Simulation summary

Task: estimate the DFT-HSE06 result for NaAgGa2O4 in R-3m (1 + 1 superlattice).
Answer: calculated band gap 1.49 eV